Calculated properties

Q: What does r²SCAN+SOC give for Baᵢ⁰ in BaCu₃S₃ in R3̄ (28-atom supercell, referenced to the pure elements) (remark: doubtful: it includes the strain energy of another functional's geometry)?
A: The defect formation energy is -3.4 eV.

Q: What does r²SCAN give for V(Al)⁰ (4-fold site) in NiZn₂Al₆ in P31m (27-atom supercell, referenced to the pure elements)?
A: The defect formation energy is 1.1 eV.

Task: estimate the rev-vdW-DF2 result for V(Sb)⁰ (4-fold site) in BaPt₂Sb₂ in C2/m (40-atom supercell, referenced to the pure elements) (remark: doubtful: it includes the strain energy of another functional's geometry).
Answer: defect formation energy 1.1 eV

Q: What does r²SCAN give for La(Ca)⁰ in CaLa₂SbN in P4/mmm (40-atom supercell, referenced to the pure elements)?
A: The defect formation energy is -0.2 eV.

Task: estimate the PBEsol result for V(Te)⁰ (next to 3 Cd and 1 Mg) in MgCd₃SeTe₃ in Amm2 (32-atom supercell, referenced to the pure elements).
Answer: defect formation energy 2.7 eV

Q: What does BLYP give for V(Y)⁰ (site 2 of 2) in Y₂In₃Al₃N₈ in P4̄ (32-atom supercell, referenced to the pure elements) (remark: doubtful: it includes the strain energy of another functional's geometry)?
A: The defect formation energy is 7.8 eV.

Q: What does r²SCAN give for Hᵢ⁰ in RuCoCu₂Al₆ in P3m1 (30-atom supercell, referenced to the pure elements)?
A: The defect formation energy is 0.0 eV.

Task: estimate the r²SCAN+D3(BJ) result for V(Mg)⁰ in CsMgBr₃ in P6₃/mmc (30-atom supercell, referenced to the pure elements) (remark: doubtful: it includes the strain energy of another functional's geometry).
Answer: defect formation energy 7.2 eV

Task: estimate the r²SCAN+SOC result for V(Zr)⁰ (site 2 of 2) in ZrCuGa in Imm2 (24-atom supercell, referenced to the pure elements) (remark: doubtful: it includes the strain energy of another functional's geometry).
Answer: defect formation energy 3.4 eV

Task: estimate the MACE-MPA-0 (machine-learned potential) result for a neutral Sb-on-Au antisite in Cs2AuSb in Cmcm (32-atom cell, from the pure elements).
Answer: defect formation energy 0.8 eV

Q: What does LAK give for V(Ga)⁰ (site 2 of 2) in InGa₃Al₄As₈ in C2 (32-atom supercell, referenced to the pure elements) (remark: doubtful: it includes the strain energy of another functional's geometry)?
A: The defect formation energy is 3.7 eV.

Q: What does vdW-DF2 give for V(O)⁰ (site 2 of 3) in IrAgBi₂O₈ in P2/m (24-atom supercell, referenced to the pure elements)?
A: The defect formation energy is 1.1 eV.

Q: What does PBEsol give for a neutral Ni vacancy in MgRh2NiN in P4/mmm (30-atom cell, from the pure elements)?
A: The defect formation energy is 0.6 eV.

Q: What does r²SCAN+SOC give for a neutral Pt interstitial in Pt5B2 in P-1 (28-atom cell, B-rich) (remark: doubtful: it includes the strain energy of another functional's geometry)?
A: The defect formation energy is 1.9 eV.

Q: What does r²SCAN give for Cuᵢ⁰ in NaLa₂TlTe₄ in P2/m (32-atom supercell, referenced to the pure elements)?
A: The defect formation energy is 1.5 eV.

Q: What does r²SCAN+SOC give for a neutral Ag vacancy in BaMg6Ag2 in P4/mmm (36-atom cell, from the pure elements) (remark: doubtful: it includes the strain energy of another functional's geometry)?
A: The defect formation energy is 0.9 eV.

Task: estimate the r²SCAN result for V(B)⁰ in Mg₃BN₃ in P4/mmm (56-atom supercell, referenced to the pure elements).
Answer: defect formation energy 5.3 eV

Task: estimate the PET-OMat-S+D3(BJ) (machine-learned potential) result for V(Zn)⁰ (site 3 of 6) in MgZn₆Se₇ in R3m (42-atom supercell, referenced to the pure elements).
Answer: defect formation energy 3.0 eV

Q: What does MACE-MPA-0 (machine-learned potential) give for V(Co)⁰ (16-fold site) in HfCo₅ in F4̄3m (24-site supercell, μ_Co at the Co-rich limit)?
A: The defect formation energy is 1.6 eV.

Task: estimate the HSE06 result for Si(Sn)⁰ (site 2 of 3) in Sn₃Ge₂Si₃ in P3m1 (32-atom supercell, referenced to the pure elements) (remark: doubtful: it includes the strain energy of another functional's geometry).
Answer: defect formation energy 0.0 eV

Task: estimate the BEEF-vdW result for Te(Ti)⁰ in Na₂TiTeO₆ in R3̄ (40-atom supercell, referenced to the pure elements).
Answer: defect formation energy 7.3 eV

Task: estimate the r²SCAN-L result for Liᵢ⁰ in Sr₂ScRuO₆ in R3̄ (30-atom supercell, referenced to the pure elements) (remark: not the ground state; doubtful: it includes the strain energy of another functional's geometry).
Answer: defect formation energy -0.3 eV

Task: estimate the r²SCAN result for a neutral As vacancy (site 2 of 7) in In4Ga3As7 in P1 (28-atom cell, from the pure elements).
Answer: defect formation energy 3.1 eV

Task: estimate the LDA result for V(Sb)⁰ (site 2 of 2) in a sheet of Sb₂S₃ (30-site supercell, μ_S at the S-rich limit) (remark: doubtful: it includes the strain energy of another functional's geometry).
Answer: defect formation energy 1.8 eV